DFT results

1. HfSe2Br2 [C2/m, #12]: r2SCAN+D3(BJ) electron band mass 0.54 mₑ
2. Rb2ZnO2 [I4/mmm, #139]: EV93 electron band mass 0.60 mₑ
3. MgGeAs2 [Pna21, #33]: r2SCAN+rVV10 electron band mass 0.39 mₑ
4. NaHgI3 [C2/m, #12]: r2SCAN+SOC electron band mass 0.35 mₑ